First-principles data

Crystal  Space group  Theory  ε_s (AMSET input)  Effective polar optical phonon energy [meV]
cubic Sn₂Rb₂O₃  #199  phonons at Γ and the response to a field (r2SCAN+rVV10)  8.0  42
wurtzite-derived CdGeN₂  -  phonons at Γ and the response to a field (r2SCAN+rVV10)  11.2  70
trigonal NiNaIO₆  #149  phonons at Γ and the response to a field (r2SCAN+U)  8.5  46
KLiZnO2  C2/m  phonons at Γ and the response to a field (r2SCAN)  9.5  49